Calculated properties

When the reaction Rh(C2H4)2(acac)* → Rh(C2H4)(acac)* + C2H4* on Rh(111) precovered with 15.9 Zn per nm² (1.57 nm² cell, acac: acetylacetonate) is calculated with rev-vdW-DF2 (remark: this method missed its lab check on clean surfaces' barriers; it binds differently on the clean surface; the clean surface's value is doubtful), the energy of the transition state less that on the clean surface, both relative to the gas is 1.98 eV. We ran optB88-vdW//rev-vdW-DF2 on the reaction Ir(EtCp)(cod)* → Ir(cyclo[CCH2CH2CHCHCH2CH2CH])(EtCp)* + H* on Ir(211) precovered with 5.5 H per nm² (1.82 nm² cell, cod: 1,5-cyclooctadiene) (remark: the same calculation in rev-vdW-DF2 missed its lab check on clean surfaces' barriers; the barrier may be far too high, as the path may not begin at the reactant's lowest pose; the clean surface was searched harder than the layer) and found that its energy of the transition state less that on the clean surface, both relative to the gas is 1.86 eV.